{"formula": "gaseous SnCl2(OEt)", "case": "name: dichloro(ethoxo)tin", "xc": "ωB97M-V//ωB97X-D3(BJ)", "Sn 5s share of the orbital emptied by vertical ionization [%]": 27, "Cl 3p share of the orbital emptied by vertical ionization [%]": 27, "Sn 5p share of the orbital emptied by vertical ionization [%]": 23, "O 2p share of the orbital emptied by vertical ionization [%]": 15, "root-mean-square radius of the orbital emptied by vertical ionization [Å]": 2.1}
{"formula": "ferroelectric NbLiO₃", "sg": "R3c, no. 161", "case": "N_O defect", "xc": "DD-RSH-CAM", "distance from the N atom to its nearest neighbour, O (charge +5) [Å]": 1.22, "displacement of the N atom from the lattice site (charge +5) [Å]": 1.53, "distance from the N atom to its nearest neighbour, O (charge +4) [Å]": 1.32, "displacement of the N atom from the lattice site (charge +4) [Å]": 1.57, "distance from the N atom to its nearest neighbour, Nb (charge -1) [Å]": 1.81, "displacement of the N atom from the lattice site (charge -1) [Å]": 0.05}
{"formula": "transition state of the gas-phase ligand exchange TaCl5 + SiH3N(CH3)2 → Ta(N(CH3)2)Cl4 + SiH3Cl", "case": "reaction path with 2S+1 = 1", "xc": "ωB97X-D3(BJ)", "magnitude of the imaginary frequency [cm-1]": 145, "total Hirshfeld charge on the first reactant's atoms [e]": 0.01}
{"formula": "aqueous conversion of [Co(C5H7O2)(H2O)4]⁺ (octahedral, quartet, ligand bound by 2 carbonyl O) to [Co(C5H7O2)(H2O)3]⁺ (trigonal bipyramidal, quartet, ligand bound by 2 carbonyl O)", "case": "balanced by liquid water; ligand, in any protonation state: acetylacetonate", "xc": "LC-ωPBE-D3(BJ)/SMD//B3LYP-D4 with no outer waters", "remark": "not checked against measurements", "standard Gibbs energy change at 25 °C [kJ/mol]": 6.2}
{"formula": "the gas-phase ion-pair formation e⁻ + GeBr2I → GeBrI⁺ + Br⁻ + e⁻", "xc": "B2GP-PLYP-D3(BJ)//ωB97X-D3(BJ)", "remark": "not checked against measurements", "thermochemical threshold energy at 0 K [eV]": 7.55}
{"formula": "solid Cd(Me)2", "case": "molecular solid, P21/c, 4 f.u. per primitive cell", "xc": "rev-vdW-DF2", "mean Cd-C bond length [Å]": 2.145, "shortest intermolecular H-H contact [Å]": 2.43, "shortest intermolecular C-C contact [Å]": 3.71, "shortest intermolecular C-H contact [Å]": 3.17, "shortest intermolecular Cd-Cd contact [Å]": 3.72}
{"formula": "amorphous WO₃ with 4.1 × 10¹⁴ OH/cm² (model of W native oxide)", "case": "reaction Ru(dmbd)(CO)3 → C9H9O3Ru* + H* (by C-H scission; Ru(dmbd)(CO)3 = tricarbonyl(2,3-dimethylbutadiene)ruthenium), in-plane cell area 1.46 nm², pressure of the gas 10 Pa", "xc": "transition-state theory on rev-vdW-DF2//r²SCAN+rVV10", "remark": "this method missed its lab check on sticking probabilities; one patch of a glass that a learned potential made; with estimated vibrations", "log10 of the rate constant of the reaction from the adsorbed state in s⁻¹ (250 °C)": -5.4}
{"formula": "amorphous In-Ga-Zn oxide (In:Ga:Zn = 2:1:1)", "case": "O atom (neighbours Zn at 1.99 Å (which has 4 O), Zn at 2.02 Å (5 O), Zn at 2.06 Å (4 O), In at 2.22 Å (6 O)), defect-free, quenched sample 6", "xc": "r²SCAN ΔSCF", "remark": "not checked against measurements; a learned potential made the glass", "core-level O 1s binding-energy shift (relative to its element's mean in the defect-free film) [eV]": -0.03}
{"formula": "gaseous Cu(dmap)", "case": "name: (1-dimethylamino-2-propoxo)copper", "xc": "r²SCAN-D4//ωB97X-D3(BJ)", "remark": "not checked against measurements; the double hybrid and the other functionals disagree", "vertical ionization energy [eV]": 6.87}
{"formula": "amorphous In-Ga oxide (In:Ga = 1:1)", "case": "O atom (bonded to 4 In; 2.49 Å from the defect) at an O vacancy holding two H (charge +2; as one H on metal and a hydroxyl; the missing O was bonded to 2 In and 1 Ga; nearest metals Ga at 1.9 Å, In at 2.3 Å, In at 2.3 Å, Ga at 3.6 Å and In at 3.7 Å)", "xc": "r2SCAN", "remark": "such values missed their lab check; a learned potential made the glass", "quadrupole coupling C_Q of ¹⁷O [MHz]": -1.81, "field-gradient asymmetry η": 0.68}
{"formula": "a-GaZnO (Ga:Zn = 1:1)", "case": "O atom (bonded to 2 Ga and 1 Zn; 3.44 Å from the defect) at an O vacancy (charge 0; the missing O was bonded to 1 Ga and 2 Zn; nearest metals Ga at 1.4 Å, Zn at 1.6 Å, Zn at 2.2 Å, Ga at 3.1 Å and Ga at 3.5 Å)", "xc": "r2SCAN", "remark": "such values missed their lab check; a learned potential made the glass", "quadrupole coupling C_Q of ¹⁷O [MHz]": 5.09, "field-gradient asymmetry η": 0.37}
{"formula": "N on O's site in amorphous In-Zn oxide (In:Zn = 2:1)", "case": "at an O site originally bonded to Zn at 1.90 Å, In at 2.05 Å, In at 2.08 Å", "xc": "r2SCAN", "remark": "a learned potential made the glass; not checked against measurements, and a related check on crystals missed; a single hole may be bound too weakly; one site in one model", "transition level below conduction band (+1/0) [eV]": 0.19, "transition level above valence band (+1/0) [eV]": 0.72}
{"formula": "H-atom loss on electron ionization of gaseous BiH₂ (products: BiH⁺ + H + 2 e⁻)", "xc": "PBE0-D3(BJ)//ωB97X-D3(BJ)", "remark": "not checked against measurements", "thermochemical threshold energy at 0 K [eV]": 10.24}
{"formula": "bare (0001) face of ruthenium", "case": "reaction RuO4 → RuO3* + O* at a full inhibitor layer of 3-hexyne (bound by hexyne → C6H9* + ½ H2; 3.2 per nm²), less one molecule per cell,, in-plane cell area 1.57 nm², pressure of the gas 10 Pa", "xc": "transition-state theory on optB88-vdW//r²SCAN+rVV10", "remark": "not checked against measurements; from a constrained structure, not a true saddle; other bonds change too; with estimated vibrations", "log10 of the net rate per site in s⁻¹, ignoring competing reactions (150 °C)": 4.3, "log10 of the net rate per site in s⁻¹, ignoring competing reactions (250 °C)": 4.3, "log10 of the net rate per site in s⁻¹, ignoring competing reactions (350 °C)": 4.2}
{"formula": "TiAl", "sg": "P4/mmm", "case": "free-standing 1.83 nm thick (001) film, indices of the four-atom cell, 9 atomic layers, both faces Al-terminated, 300 K, current along [100]", "xc": "PBEsol on rescaled r²SCAN geometries", "remark": "not checked against measurements", "ballistic conductance per width (Fermi level shifted by -0.2 eV) [G₀/nm]": 17.6, "ballistic conductance per width (Fermi level shifted by -0.1 eV) [G₀/nm]": 17.9, "ballistic conductance per width (Fermi level shifted by +0.1 eV) [G₀/nm]": 13.9, "ballistic conductance per width (Fermi level shifted by +0.2 eV) [G₀/nm]": 12.3}
{"formula": "reaction Ti(N(CH3)2)2Cl* → Ti(N(CH3)2)Cl* + N(CH3)2* on Si-terminated C54-TiSi2(111)", "xc": "harmonic transition-state theory on RPBE//rev-vdW-DF2", "log10 of the forward rate constant in s⁻¹ (200 °C)": 13.0, "log10 of the forward rate constant in s⁻¹ (300 °C)": 13.1, "log10 of the forward rate constant in s⁻¹ (400 °C)": 13.1, "log10 of the backward rate constant in s⁻¹ (300 °C, per site at unit coverages)": 11.1}
{"formula": "interstitial H near the interface of nitrided SiO2 on 4H-SiC(11-20)", "case": "1.5 Å into the 4H-SiC from interface 2, bonded to 1 N at charge +1, bonded to 2 Si at charge -1", "xc": "HSE06", "remark": "one site in one model", "net spin moment (charge state +1) [μB]": 0.00, "length of the H atom's shortest bond, to N (charge state +1) [Å]": 1.035, "intrinsic atomic orbital (IAO) charge of the H atom (charge state +1) [e]": 0.31}
{"formula": "InGaZnO₄ in the amorphous state", "case": "24 In atoms, pristine, quenched model 4", "xc": "r2SCAN", "remark": "not checked against measurements; a learned potential made the glass", "standard deviation over atoms of the initial-state In 1s shift [eV]": 0.27, "lowest initial-state In 1s binding-energy shift (relative to their mean) [eV]": -0.41, "highest initial-state In 1s binding-energy shift (relative to their mean) [eV]": 0.73}
{"formula": "one Ru atom on free-standing graphene with a divacancy whose 4 rim atoms each carry one H", "case": "at the transition state for passing through", "xc": "r²SCAN+rVV10", "distance from the sheet's mid-plane [Å]": 1.16, "Bader charge of Ru [e]": 0.43, "Hirshfeld moment of Ru [μB]": 0.00, "net spin moment [μB]": 0, "shortest Ru-H distance [Å]": 1.92, "shortest Ru-C distance [Å]": 2.02}
{"formula": "quartz (SiO₂)", "sg": "P3₂21, no. 154", "case": "Hᵢ-Zr_Si pair, charge -1, C1 symmetry, local vibrational mode: the highest of 4, mainly a stretch of Zr-H", "xc": "r2SCAN", "harmonic wavenumber [cm-1]": 1627, "harmonic wavenumber (72-site cell, one k-point) [cm-1]": 1607}
{"formula": "antipolar Pbca-Hf₀.₅Zr₀.₅O₂ with 18.8% of the host cations replaced by lutetium and 4.69% of the oxygen sites left vacant to compensate", "case": "unstressed, disorder represented by a single Hf₁₃Zr₁₃Lu₆O₆₁ quasirandom cell", "xc": "r²SCAN+rVV10", "remark": "a more distorted form of the stress-free antipolar phase is lower", "volume per cation site [Å³]": 33.88}
{"formula": "4H-SiC", "case": "V_Si-P_C pair, on the hexagonal site of Si and the quasi-cubic site of C, magnetic moment 0 μB at charge -1 and 1 μB at charge -2, metastable configuration at charge -2", "xc": "DD-r²SCAN", "remark": "the same atoms are lower as another defect; a lower electronic state was found; such values missed their lab check", "vertical emission energy if radiative (electron capture at charge -1) [eV]": 0.29, "vertical photoionization energy (electron release from charge -2) [eV]": 1.36, "vertical emission energy if radiative (hole capture at charge -2) [eV]": 2.15, "vertical photoionization energy (hole release from charge -1) [eV]": 3.21}
{"formula": "amorphous Si3N4 with 4.3 NH2 and 4.3 NH per nm², carrying the product of Ru(dmbd)(CO)3 → Ru(dmbd)(CO)2* + CO", "case": "reaction Ru(dmbd)(CO)2* + H2 → RuH(CO)2(dmbd·H)*, simulation cell cross-section 1.16 nm²", "xc": "ωB97M-V//r²SCAN+rVV10", "remark": "not checked against measurements; its edge-sharing tetrahedra may be unusually reactive; one patch of a glass that a learned potential made; the slab has a lower form", "reaction energy (from the separated reactants to the adsorbed products) [eV]": 0.03}
{"formula": "CaSi", "sg": "Cmcm", "case": "jump of one host Ca atom into a neighboring Ca vacancy, 3.55 Å jump with fractional vector 0, 0.28, -0.5", "xc": "PBEsol", "remark": "not checked against measurements", "energy barrier [eV]": 1.18}